At the r2SCAN with semicore states level, an O atom (bonded to 1 Ga and 2 Zn at 1.80 to 1.94 Å) (the lower in coupling of 2 such) in a-Ga-Zn-O (cation ratio Ga:Zn = 1:2) (quenched, defect-free, sample ID 2) (remark: such values missed their lab check; a learned potential made the glass) shows a quadrupole coupling C_Q of ¹⁷O of 4.99 MHz.
According to LAK on r2SCAN geometries, an O atom (bonded to 2 In, 1 Ga and 1 Zn; 2.95 Å from the defect) at interstitial H (charge +1; as a hydroxyl; nearest metals Ga at 2.5 Å, Zn at 2.7 Å, Zn at 2.7 Å, In at 2.8 Å and Zn at 2.8 Å) in non-crystalline InGaZnO4 formed by cooling at 3 kelvin per picosecond (remark: such values missed their lab check; a learned potential made the glass) has a quadrupole coupling C_Q of ¹⁷O of 3.96 MHz.
At the LAK on r2SCAN geometries level, an O atom (bonded to 3 In and 1 Zn at 1.94 to 2.22 Å) in non-crystalline In–Ga–Zn oxide with [In]:[Ga]:[Zn] = 5:1:3 (quenched, defect-free, sample ID 3) (remark: such values missed their lab check; a learned potential made the glass) shows a quadrupole coupling C_Q of ¹⁷O of 2.70 MHz.
According to LAK on r2SCAN geometries, an O atom (bonded to 1 In and 3 Zn; 3.65 Å from the defect) at interstitial H (charge +1; as a hydroxyl; nearest metals Zn at 2.3 Å, Zn at 2.5 Å, In at 2.7 Å, Zn at 2.7 Å and In at 2.9 Å) in amorphous In-Zn oxide (In:Zn = 1:1) (remark: such values missed their lab check; a learned potential made the glass; includes a lasting rearrangement of the glass) has a quadrupole coupling C_Q of ¹⁷O of -1.34 MHz.
According to DFT (r2SCAN), an O atom (bonded to 3 Zn; 3.56 Å from the defect) at interstitial H (charge -1; as H on metal; nearest metals Zn at 1.7 Å, Zn at 1.7 Å, Zn at 2.9 Å, Ga at 3.0 Å and Zn at 3.3 Å) in non-crystalline In–Ga–Zn oxide with [In]:[Ga]:[Zn] = 1:3:6 (remark: such values missed their lab check; a learned potential made the glass; usually not the lowest form at this charge; includes a lasting rearrangement of the glass; the sign means little, as η is near 1) has a quadrupole coupling C_Q of ¹⁷O of 4.21 MHz and a field-gradient asymmetry η of 0.94.
At the HSE06 on r2SCAN geometries level, an O atom (bonded to 2 In and 1 Ga; 1.77 Å from the defect) at interstitial H (charge +1; as a hydroxyl; nearest metals Ga at 2.4 Å, In at 2.6 Å, In at 2.6 Å, In at 2.9 Å and Ga at 3.2 Å) in non-crystalline In–Ga–Zn oxide with [In]:[Ga]:[Zn] = 4:1:1 (remark: such values missed their lab check; a learned potential made the glass) shows a quadrupole coupling C_Q of ¹⁷O of 3.78 MHz.
According to HSE06 on r2SCAN geometries, an O atom (bonded to 3 In and 1 Zn; 2.81 Å from the defect) at an O vacancy holding two H (charge 0; as two H on metals; the missing O was bonded to 2 In and 2 Zn; nearest metals Zn at 1.9 Å, In at 2.2 Å, Zn at 2.5 Å, In at 2.5 Å and Zn at 3.0 Å) in non-crystalline In–Ga–Zn oxide with [In]:[Ga]:[Zn] = 3:1:1 (remark: such values missed their lab check; a learned potential made the glass) has a quadrupole coupling C_Q of ¹⁷O of 3.28 MHz.
According to DFT (r2SCAN), an O atom (bonded to 3 Ga; 3.11 Å from the defect) at an O vacancy (charge +2; the missing O was bonded to 3 Ga; nearest metals Ga at 2.1 Å, Ga at 2.4 Å, Ga at 3.0 Å, Ga at 3.2 Å and Ga at 3.5 Å) in amorphous form of Ga2O3 (remark: such values missed their lab check; a learned potential made the glass; the structure isn't a minimum in HSE06; includes a lasting rearrangement of the glass) has a quadrupole coupling C_Q of ¹⁷O of 5.85 MHz and a field-gradient asymmetry η of 0.59.
According to DFT (r2SCAN), an O atom (bonded to 3 Ga at 1.86 to 1.87 Å) in amorphous Ga-Zn oxide (Ga:Zn = 5:1) (defect-free, quenched sample 2) (remark: such values missed their lab check; a learned potential made the glass) has a quadrupole coupling C_Q of ¹⁷O of 5.59 MHz and a field-gradient asymmetry η of 0.34.
At the LAK on r2SCAN geometries level, an O atom (bonded to 3 Ga at 1.84 to 1.98 Å) in non-crystalline In–Ga–Zn oxide with [In]:[Ga]:[Zn] = 1:4:1 (quenched, defect-free, sample ID 1) (remark: such values missed their lab check; a learned potential made the glass) shows a quadrupole coupling C_Q of ¹⁷O of 5.73 MHz.
At the LAK on r2SCAN geometries level, an O atom (bonded to 1 In and 2 Ga at 1.85 to 2.11 Å) in non-crystalline In–Ga–Zn oxide with [In]:[Ga]:[Zn] = 2:2:1 (quenched, defect-free, sample ID 7) (remark: such values missed their lab check; a learned potential made the glass) shows a quadrupole coupling C_Q of ¹⁷O of 4.20 MHz.
According to LAK on r2SCAN geometries, an O atom (bonded to 2 In, 1 Ga and 1 Zn at 1.94 to 2.22 Å) in non-crystalline In–Ga–Zn oxide with [In]:[Ga]:[Zn] = 5:1:6 (quenched, defect-free, sample ID 2) (remark: such values missed their lab check; a learned potential made the glass) has a quadrupole coupling C_Q of ¹⁷O of -1.31 MHz.
At the LAK on r2SCAN geometries level, an O atom (bonded to 3 Ga at 1.85 to 1.94 Å) in non-crystalline In–Ga–Zn oxide with [In]:[Ga]:[Zn] = 1:3:2 (quenched, defect-free, sample ID 5) (remark: such values missed their lab check; a learned potential made the glass) shows a quadrupole coupling C_Q of ¹⁷O of 4.67 MHz.
At the DFT (r2SCAN) level, an O atom (bonded to 2 In and 2 Zn; 3.73 Å from the defect) at interstitial H (charge +1; as a hydroxyl; nearest metals Zn at 2.4 Å, Zn at 2.4 Å, Zn at 2.4 Å, In at 2.5 Å and In at 2.7 Å) in a-In-Zn-O (cation ratio In:Zn = 1:3) (remark: such values missed their lab check; a learned potential made the glass) shows a quadrupole coupling C_Q of ¹⁷O of 1.10 MHz and a field-gradient asymmetry η of 0.79.
According to r2SCAN with semicore states, an O atom (bonded to 1 Ga and 2 Zn at 1.85 to 1.95 Å) in non-crystalline In–Ga–Zn oxide with [In]:[Ga]:[Zn] = 1:1:2 (quenched, defect-free, sample ID 5) (remark: such values missed their lab check; a learned potential made the glass) has a quadrupole coupling C_Q of ¹⁷O of 4.40 MHz.
At the LAK on r2SCAN geometries level, an O atom (bonded to 1 In and 3 Zn; 2.59 Å from the defect) at an O vacancy holding two H (charge 0; as two H on metals; the missing O was bonded to 1 In and 3 Zn; nearest metals Zn at 2.0 Å, Zn at 2.1 Å, In at 2.4 Å, Zn at 2.6 Å and Zn at 2.6 Å) in a-In-Zn-O (cation ratio In:Zn = 1:5) (remark: such values missed their lab check; a learned potential made the glass; the sign means little, as η is near 1) shows a quadrupole coupling C_Q of ¹⁷O of -2.38 MHz.
At the DFT (r2SCAN) level, an O atom (bonded to 1 In and 3 Zn at 1.94 to 2.08 Å) in amorphous In-Ga-Zn oxide (In:Ga:Zn = 3:1:2) (defect-free, quenched sample 2) (remark: such values missed their lab check; a learned potential made the glass) shows a quadrupole coupling C_Q of ¹⁷O of 2.98 MHz and a field-gradient asymmetry η of 0.89.
According to HSE06 on r2SCAN geometries, an O atom (bonded to 3 In at 2.08 to 2.11 Å) in non-crystalline In–Ga–Zn oxide with [In]:[Ga]:[Zn] = 10:1:1 (quenched, defect-free, sample ID 4) (remark: such values missed their lab check; a learned potential made the glass) has a quadrupole coupling C_Q of ¹⁷O of 5.08 MHz.
According to r2SCAN with semicore states, an O atom (bonded to 1 In, 1 Ga and 1 Zn at 1.83 to 2.16 Å) in amorphous In-Ga-Zn oxide (In:Ga:Zn = 4:2:3) (defect-free, quenched sample 3) (remark: such values missed their lab check; a learned potential made the glass) has a quadrupole coupling C_Q of ¹⁷O of 2.85 MHz.
According to LAK on r2SCAN geometries, an O atom (bonded to 2 In and 1 Ga; 3.39 Å from the defect) at an O vacancy holding two H (charge +2; as one H on metal and a hydroxyl; the missing O was bonded to 2 In and 1 Ga; nearest metals Ga at 1.9 Å, In at 2.3 Å, In at 2.3 Å, Ga at 3.6 Å and In at 3.7 Å) in a-In-Ga-O (cation ratio In:Ga = 1:1) (remark: such values missed their lab check; a learned potential made the glass) has a quadrupole coupling C_Q of ¹⁷O of 5.06 MHz.
At the DFT (r2SCAN) level, an O atom (bonded to 4 Zn; 3.52 Å from the defect) at an O vacancy (charge 0; the missing O was bonded to 4 Zn; nearest metals Zn at 1.6 Å, Zn at 1.7 Å, Zn at 1.7 Å, Zn at 1.9 Å and Zn at 3.7 Å) in amorphous Ga-Zn oxide (Ga:Zn = 1:5) (remark: such values missed their lab check; a learned potential made the glass) shows a quadrupole coupling C_Q of ¹⁷O of -3.19 MHz and a field-gradient asymmetry η of 0.45.
At the HSE06 on r2SCAN geometries level, an O atom (bonded to 2 In and 2 Zn at 2.01 to 2.30 Å) in non-crystalline In–Ga–Zn oxide with [In]:[Ga]:[Zn] = 2:1:3 (quenched, defect-free, sample ID 1) (remark: such values missed their lab check; a learned potential made the glass) shows a quadrupole coupling C_Q of ¹⁷O of -1.97 MHz.
At the LAK on r2SCAN geometries level, an O atom (bonded to 2 In and 1 Zn; 3.98 Å from the defect) at an O vacancy holding one H (charge -1; as H on metal; the missing O was bonded to 3 In; nearest metals In at 1.5 Å, In at 2.1 Å, In at 2.4 Å, Zn at 2.4 Å and In at 3.6 Å) in amorphous In-Zn oxide (In:Zn = 2:1) (remark: such values missed their lab check; a learned potential made the glass; it may ionize in a larger cell; metals trap two of the electrons, and in HSE06 such forms are almost never as stable as charge +1; includes a lasting rearrangement of the glass) shows a quadrupole coupling C_Q of ¹⁷O of -3.55 MHz.
According to r2SCAN with semicore states, an O atom (bonded to 2 Ga and 1 Zn at 1.83 to 1.96 Å) in a-Ga-Zn-O (cation ratio Ga:Zn = 2:1) (quenched, defect-free, sample ID 1) (remark: such values missed their lab check; a learned potential made the glass) has a quadrupole coupling C_Q of ¹⁷O of 6.53 MHz.
According to HSE06 on r2SCAN geometries, an O atom (bonded to 2 In and 1 Ga; to 1 In, 1 Ga and 1 Zn without the defect; 2.17 Å from the defect) at an O vacancy holding one H (charge -1; as H on metal; the missing O was bonded to 3 In and 1 Ga; nearest metals In at 1.8 Å, In at 2.4 Å, Ga at 2.6 Å, In at 3.5 Å and In at 3.6 Å) in amorphous In-Ga-Zn oxide (In:Ga:Zn = 2:1:1) (remark: such values missed their lab check; a learned potential made the glass; it may ionize in a larger cell; metals trap two of the electrons, and in HSE06 such forms are almost never as stable as charge +1; includes a lasting rearrangement of the glass) has a quadrupole coupling C_Q of ¹⁷O of 5.48 MHz.
According to LAK on r2SCAN geometries, an O atom (bonded to 1 In and 2 Zn at 1.86 to 2.13 Å) in amorphous In-Ga-Zn oxide (In:Ga:Zn = 2:1:2) (defect-free, quenched sample 4) (remark: such values missed their lab check; a learned potential made the glass) has a quadrupole coupling C_Q of ¹⁷O of -3.20 MHz.